| Formula | Symmetry | System | Method | Remark | Result |
|---|---|---|---|---|---|
| In-Ga-Zn oxide (amorphous, 3:1:1 metal atomic ratio) | - | O atom (bonded to 3 In and 1 Zn; 2.99 Å from the defect) at an O vacancy (charge +2; the missing O was bonded to 1 In and 2 Ga; nearest metals Ga at 2.1 Å, Ga at 2.2 Å, In at 2.8 Å, In at 3.4 Å and In at 3.5 Å) | DFT-r2SCAN | such values missed their lab check; a learned potential made the glass | ¹⁷O quadrupolar coupling constant C_Q 3.76 MHz; η (EFG) 0.09 |
| reaction Ru(dmbd)(CO)3* + O* → Ru(CO)3* + CH3C(CH2)C(CH3)CH2O* on Ru(10-15) | - | dmbd: 2,3-dimethylbutadiene | RPBE//rev-vdW-DF2 | this method puts whole depositions too far uphill | energy of reaction with all species adsorbed separately -0.19 eV |
| non-polar orthorhombic (Pbcn) HfO2 with La on 12.5% of the cation sites and compensating vacancies on 3.12% of the O sites, with the dopants clustered on neighbouring sites | - | stress-free, Hf28La4O62 cell | HSE06 on r2SCAN+rVV10 geometries | not checked against measurements | calculated bandgap energy (counting any defect levels) 5.0 eV |
| vtms adsorbed on Al/Cu-terminated η2-CuAl(001) (axes b < c < a) | - | vtms: vinyltrimethylsilane, SiC5H12 | rev-vdW-DF2 | this method missed its lab check on binding energies | free energy of adsorption with harmonic vibrational contributions at 200 °C and 10 Pa -0.30 eV; free energy of adsorption with harmonic vibrational contributions at 300 °C and 10 Pa -0.02 eV; free energy of adsorption with harmonic vibrational contributions at 400 °C and 10 Pa 0.27 eV |
| H at an interstitial site of a-InGaSnZnO (In:Ga:Sn:Zn = 2:1:1:2) | - | 145-atom sample no. 4 | HISS + transition-state theory with r2SCAN prefactors | a learned potential made the glass; the activation energy is too high, to judge by measurements on In-Ga-Zn oxides | activation energy Ea for diffusion of the defect with charge +1 between 100 and 400 °C 1.37 eV; log10 of the pre-exponential factor of the diffusion coefficient in cm²/s, q = +1, from 100 to 400 °C -1.4 |
| H interstitial in an amorphous Ga-Zn mixed oxide (Ga:Zn = 5:1 by moles of metal) | - | 174-atom sample no. 7 | r2SCAN + transition-state theory | a learned potential made the glass; not checked against measurements | isotope ratio of diffusion coefficients DH/DD at T = 100 °C 1.8; isotope ratio of diffusion coefficients DH/DD at T = 200 °C 1.6 |
| amorphous InGaO_x (In/Ga = 2/1) | - | O atom (neighbours Ga at 1.91 Å (which has 6 O), Ga at 1.93 Å (5 O), In at 2.16 Å (5 O)), defect-free, quenched sample 2, 1 eV broadening, energy scale calibrated to ZnO's measured peak | r2SCAN with a full core hole | such values missed their lab check; a learned potential made the glass | O K-edge absorption onset at a cross section of 0.25 Mb 531.99 eV; spectral centroid Ec of the oxygen K-edge absorption in the range 528 to 548 eV 538.96 eV; location of the 1st of 2 maxima in the O K-edge absorption cross-section 534.0 eV; energy position of oxygen K-edge XANES peak 2 of 2 539.4 eV |
| 2H-WSe2 | P63/mmc | vacancy of W, net spin 3 μB at charge -1 and 2 μB at charge -2 | DD-r2SCAN | the spin is unsure; an unsure charge correction | configuration coordinate displacement ΔQ for the -1/-2 transition 3.84 amu^½ Å; largest atom displacement on changing charge state, -1/-2 0.18 Å |
| fluorinated α-Al2O3(0001) (5.1 nm⁻² terminal F, 5.1 nm⁻² bridging F) with adsorbed OH | - | coverage 0.73 per nm², intact | r2SCAN+rVV10 | not checked against measurements | adsorption energy E_ads (negative = exothermic) -1.08 eV |
| In-Ga-Zn oxide (amorphous, 4:1:1 metal atomic ratio) | - | O atom (bonded to 1 In, 1 Ga and 1 Zn; 2.66 Å from the defect) at an O vacancy (charge +2; the missing O was bonded to 2 In and 1 Zn; nearest metals In at 2.3 Å, Zn at 2.4 Å, In at 2.6 Å, Zn at 2.9 Å and In at 3.1 Å) | LAK on r2SCAN geometries | such values missed their lab check; a learned potential made the glass | ¹⁷O quadrupolar coupling constant C_Q 4.77 MHz |
| Al substituting for Ti at the Σ5 (210)[001] symmetric tilt grain boundary in rock-salt TiN | - | one solute atom per 0.80 nm² | RPBE | not checked against measurements | segregation energy at the most stable site, relative to a substitutional site in bulk TiN (negative = favorable segregation) -0.02 eV |
| aqueous cleavage of the Si-O bond of SiH(SiH3)2-OH (a cluster model of silicon) by acid hydrolysis with H3O⁺ | - | 3 further explicit waters, etchant at 1 mol/L, associative path | ωB97M-V/SMD//B3LYP-D4 | this method missed its lab check; probably too high, as the hydronium must stay beside the bond | E_elec(RC) rel. to isolated reactants -34.9 kJ mol⁻¹; electronic energy change from the isolated reactants to the first TS (silicon–oxygen bond formation and hydrogen transfer) -4.8 kJ mol⁻¹; relative electronic energy of the adduct intermediate (separated reactants set to zero) -13.1 kJ mol⁻¹; electronic energy of the second transition state (Si–O bond breaking with hydrogen transfer) with respect to the isolated reactants -6.0 kJ mol⁻¹; relative electronic energy of the product complex (separated reactants set to zero) -34.9 kJ mol⁻¹ |